Calculations on a (100) film of VO2 (about 11 Å thick) with vdW-DF2 yield a work function of 5.97 eV.
With LAK, we obtain for neutral S_Se in Zn4S3Se [P3m1] (32-atom cell, from the pure elements) (remark: doubtful: it includes the strain energy of another functional's geometry) a formation energy of -0.53 eV.
With vdW-DF-cx, we obtain for YLaO2H2 [P4/nmm] (remark: doubtful) a hole mass (harmonic mean over directions) of 0.817 m_e.
With SCAN, we obtain for CSi7 [P-4m2] a density of states within about 0.4 eV of the Fermi level of 0.045 states/eV per atom.